Simulation summary

TlAlF6 (R-3, no. 148)
functional: GGA-PBEsol
remark: doubtful: two programs disagree under PBEsol
hole effective mass (harmonic mean over directions): 2.805 mₑ
VRH Poisson's ratio: 0.158

Ca2CdAsBi (Cmc2_1, no. 36)
functional: MACE-MPA-0 (machine-learned potential)
compression modulus: 39 GPa